Ag2BeSe4Sn in I-42m, No. 121 by LDA => theoretical energy band gap 0.00 eV
Na2LiWO3F3 in R3 by HSE => theoretical energy band gap 6.16 eV